Simulation summary

At the PBE level, the (1 1 0) surface of fcc cobalt (13.7 Å film) shows a net magnetic moment of 1.7 μB per atom.